First-principles data

| compound | symmetry | case | theory | Seebeck coefficient at 300 K and an electron concentration of 10²⁰ cm⁻³ in the constant relaxation time approximation [uV/K] | S (p-type, 10²⁰ cm⁻³, 300 K, constant τ) [uV/K] |
|---|---|---|---|---|---|
| HgWS2 | P-3m1, trigonal | temperature: 300, doping: 20 | a constant relaxation time in r2SCAN with spin-orbit coupling | -257 | 170 |